1. theta-CuAl2 (I4/mcm), Y on Cu's site: RPBE (remark: not checked against measurements) lowest principal elastic dipole moment (positive sign: defect expands the lattice) 12.0 eV, second-largest principal component of the elastic dipole tensor (positive if the defect expands the lattice) 14.3 eV, elastic dipole tensor, max. principal value (> 0 for expansion) 24.4 eV
2. AlMe2(OiPr) adsorbed on GaN(0001), with OH on three in four of the top Ga atoms and H2O on the rest, coverage 0.95 per nm², intact: r²SCAN+rVV10 (remark: the slab has an unscreened polarization field; the surface is metastable, as it has a lower form; at best metastable, as a reacted form is lower in r2SCAN+rVV10) net Bader charge of the adsorbate 0.17 e, vacuum energy level shift on adsorption -0.14 eV
3. cubic BAs, Mn_B defect, in its lowest form at each charge: HSE06 (remark: not checked against measurements) transition level ε(+/0) measured from the VBM 0.03 eV, pressure dependence of the (+1/0) level above EV, d(ET − EV)/dP 3 meV/GPa, pressure coefficient of the (+1/0) transition level relative to the conduction band, as depth below the CBM -9 meV/GPa
4. bilayer of GaSe-type Ga2SSe (S-Ga-Ga-Se from the bottom) on GaSe in AbbA CbbC stacking, sites lettered from the bottom, anions in capitals, strained to a common lattice: r²SCAN+rVV10 (remark: not checked against measurements) ΔE w.r.t. AbbA BaaB stacking 1.43 meV per unit cell, interlayer distance between facing atomic planes 3.220 Å, Δφ (electrostatic potential in vacuum, above minus below) 210.1 mV, in-plane rigid-layer mode frequency 14.0 cm-1, rigid-layer compressional mode frequency 24.6 cm-1, Δne transferred from the lower to the upper layer 0.35 ×10¹² cm⁻²
5. B4 ZnO, Cu_Zn defect, net spin 2 μB at charge +1 and 1 μB at charge 0: r2SCAN (remark: this method missed its lab check) transition level ε(+/0) measured from the VBM 0.04 eV, transition level ε(+/0) measured down from the CBM 1.22 eV
6. bilayer of GaSe-type GaInSe2 (Se-In-Ga-Se from the bottom) on ZrSe2 in AbC BaaB stacking, sites lettered from the bottom, anions in capitals, strained to a common lattice: optB86b-vdW (remark: not checked against measurements; sensitive to the choice of valence shells) energy relative to AbC AccA stacking 16.88 meV per unit cell, interlayer distance between facing atomic planes 3.125 Å
7. V_Ge near the SiO₂/Si₀.₇₅Ge₀.₂₅(001) interface with Si₀.₇₅Ge₀.₂₅ coherently strained to Si, 2.1 Å into the Si0.75Ge0.25 from interface 1, at a site bonded to 1 Ge + 3 Si: HSE06 (remark: one site in one model; the defect moves or rebonds away from this site; its rebonding leaves an atom further out short of a bond; this method missed its lab check) isotropic HFCC (29Si) of the atom with the largest spin population, charge state -1 -506.7 MHz
8. clean (001)-oriented slab of monoclinic HfO₂, etch step *HfCl2 + HCl(g) → *HfCl2-Cl + H (on 1 O), where Cl is shared with Hf (HCl splitting its H-Cl bond; once the site has reacted with 2 HCl), 1.06 nm² cell: RPBE//r²SCAN+rVV10 (remark: not checked against measurements; the surface is metastable, as it has a lower form) ΔE_rxn (separated reactants → product) -0.27 eV
9. a-In–Ga–Zn–O with cation ratio In:Ga:Zn = 1:1:4, Zn atom (bonded to 4 O; 2.30 Å from the defect) at an O vacancy holding one H (charge -1; as H on metal; the missing O was bonded to 1 In and 2 Zn; nearest metals Zn at 1.6 Å, Zn at 1.8 Å, In at 1.8 Å, Zn at 2.8 Å and In at 2.9 Å): HSE06 on r²SCAN geometries (remark: such values missed their lab check; a learned potential made the glass; metals trap two of the electrons, and in HSE06 such forms are almost never as stable as charge +1) ⁶⁷Zn NQCC (C_Q) -31.9 MHz
10. wurtzite AlN (P6₃mc), W_Al defect, net spin 4 μB at charge -1 and 5 μB at charge -2: HSE06 (remark: such energies were too low in their lab check) vertical optical transition energy for electron ionization at q = -2 1.42 eV, vertical optical emission energy, defect to valence band, charge -2 before capture 4.18 eV
11. anatase TiO₂(001) ALD starting surface with 4.7 terminal hydroxyls (OH) per nm², reaction O-H* + SiH3(NiPr2) → O-SiH3* + HNiPr2 (first ligand exchange), 1.28 nm² cell: rev-vdW-DF2//r²SCAN+rVV10 (remark: not checked against measurements) adsorption energy before reaction (negative if bound) -0.81 eV, energy of reaction between isolated reactants and isolated products -0.72 eV, E_rxn with the gaseous product still adsorbed, relative to the separated reactants -1.06 eV, product desorption energy 0.34 eV
12. near-interfacial V_O defect with one N atom added, a-Al₂O₃ on a-In₃GaZn₂O₈, 2.6 Å into the amorphous In3GaZn2O8 from interface 1: HISS (remark: one site in one model; the defect moves or rebonds away from this site; a lower structure may be missing; includes a wider rearrangement of the stack; an unsure charge correction; not checked against measurements) detachment energy of nitrogen as a free atom when the Fermi level lies at the valence band edge of amorphous In₃GaZn₂O₈ 9.64 eV, binding energy of N relative to a free N atom (positive if bound), Fermi level at midgap of amorphous In₃GaZn₂O₈ 4.86 eV
13. bare Cu(100), recoil ejection of Cu from the surface, kick 25° from the outward normal at a random open azimuth to the Cu atom, which has 8 Cu-Cu bonds to the surface and is outermost, 1.01 nm² cell at 0 K, one trajectory after a recoil of 6.872 eV: r²SCAN molecular dynamics (remark: may be off, as the trajectory didn't conserve energy well) magnetization integrated over the atomic spheres of the Cu at 117.27 fs 0.00 Bohr magnetons, magnetization integrated over the atomic spheres of the Cu at 146.77 fs 0.25 Bohr magnetons, magnetization integrated over the atomic spheres of the Cu at 177.78 fs 0.28 Bohr magnetons
14. pre-reaction complex of the gas-phase ligand exchange InF₃ + SiH₂Cl₂ → InHF₂ + SiHCl₂F, singlet: ωB97X-D3(BJ) d(Si–F) for the bond formed by the reaction 2.44 Å, bond order (Mayer) of the Si–F bond formed on going from reactants to products 0.16
15. hydroxylated α-Al2O3(0001), with 15.3 bridging OH per nm², band of the antisymmetric Mo-Cl stretch of Cl bonded to Mo (2 modes per cell) at the reacting site before the step O-MoCl4* + H2O → O-MoCl3(OH)* + HCl (earlier: MoCl5 binds at O-H and loses Cl as HCl), 1.4 nm² cell: rev-vdW-DF2 mean bond length ⟨r⟩ of the stretching bonds 2.335 Å
16. splitting of surface-bound HCHO into surface-bound HCO and H on the molybdenum (110) surface already carrying 2.3 ethylcyclopentadienyl ligands per square nanometer, 1.75 nm² cell: rev-vdW-DF2 (remark: this method missed its lab check on clean surfaces' barriers; the clean surface's cell may differ in width) TS energy shift, covered minus clean surface, gas-referenced 0.31 eV